Simulation summary

compound  space group  case  functional  remark  result
HfZrO₄  Pc  (Ga_Hf + W_Hf) complex, polar orthorhombic, layer-by-layer Hf/Zr ordering on (001), defect charge -2, total spin 3/2, defect point group ≈ C1  HSE06 hybrid DFT  -  total gallium spin population 0.01 electrons; total hafnium spin population 0.02 electrons; total oxygen spin population 0.62 electrons; total tungsten spin population 2.21 electrons; total zirconium spin population 0.14 electrons
GaN  -  (Mn_Ga + Liᵢ) complex, q = 0, S = 5/2, approximate Cs symmetry  DD-PBE0 on HSE06 geometries  -  total gallium spin population 0.12 electrons; total lithium spin population 0.04 electrons; total manganese spin population 4.49 electrons; total nitrogen spin population 0.35 electrons
monoclinic ZrO₂  -  (Ga_Zr + N_O) complex, q = +1, S = 1/2, 3-fold coordinated O site with a mean Zr–O distance of 2.09 Å, approximate C1 symmetry  HSE06 hybrid DFT  this charge is never the stable one  total gallium spin population 0.00 electrons; total nitrogen spin population 0.79 electrons; total oxygen spin population 0.22 electrons; total zirconium spin population 0.00 electrons
β-Ga2O3  C2/m  Ir on Ga's site, charge +2, spin 1, on the Ga site with 6 O at a mean 2.00 Å, about Cs symmetry  DD-PBE0 on HSE06 geometries  -  total gallium spin population 0.02 electrons; total iridium spin population 1.22 electrons; total oxygen spin population 0.76 electrons
rutile TiO2  P42/mnm  Ga on Ti's site next to a vacancy of O, charge +2, spin 1/2, about C1 symmetry  PBEsol on HSE06 geometries  -  total gallium spin population -0.01 electrons; total oxygen spin population 1.09 electrons; total titanium spin population -0.08 electrons
rutile SnO2  P42/mnm  Ga on Sn's site next to Ga on Sn's site, charge -1, spin 1/2, about Cs symmetry  DD-PBE0 on HSE06 geometries  -  total gallium spin population -0.01 electrons; total oxygen spin population 1.02 electrons; total tin spin population -0.01 electrons
InP  -  Ga_P center, q = +3, S = 1/2, approximate Cs symmetry  HSE06 hybrid DFT  this charge is never the stable one  total gallium spin population 0.28 electrons; total indium spin population 0.35 electrons; total phosphorus spin population 0.36 electrons
Ge  -  (Ga_Ge + N_Ge) complex, expt. lattice, charge state -1, total spin 1/2, point group ≈ C3v  PBEsol on HSE06 geometries  the cell is far too small for this state; sensitive to the k-mesh  total gallium spin population 0.02 electrons; total germanium spin population 0.93 electrons; total nitrogen spin population 0.05 electrons